Computed values

Compound, Symmetry, Case, Theory, Debye temperature from elastic constants [K]
Na6ZnAlSn, Cm, 1 + 1 superlattice, SevenNet-l3i5 (machine-learned potential), 153.2
AlPtHf2, No. 47, -, MACE-MPA-0 (machine-learned potential), 246.0